[rev-vdW-DF2] CH₃N(CH₂)CH₃ on Cu(111): shortest interfacial C–Cu bond, adsorbate C to surface Cu = 2.18 Å, d_max(C-N) within the adsorbate = 1.44 Å